We ran PET-OMat-S (machine-learned potential) on Ni3Pt5Si4 (space group I-42m) (I-42m order with 42% unlike pairs) and found that its total energy with respect to the I-42m configuration with 75% unlike-atom pairs is 22.32 meV atom⁻¹.